Crystal; Symmetry; System; Functional; Remark; Change in fault energy per 1% of sites, estimated for a dilute random solid solution [mJ/m²]
cubic Cu; Fm-3m; Ir_Cu at the ESF on the (111) plane; DFT (r2SCAN); this method missed its lab check; 2.2
Ru; Fm-3m; Al on Ru's site at the intrinsic stacking fault on (111); r2SCAN (VASP); "this method missed its lab check; the reference site may not be converged"; 13.4
hexagonal Zr; P6₃/mmc; niobium on a zirconium site at an I2-type (0001) stacking fault; DFT (r2SCAN); this method missed its lab check; -8.0
cubic Rh; Fm-3m; Al replacing Rh at the coherent twin interface with (111) twin plane; DFT (r2SCAN); this method missed its lab check; -5.8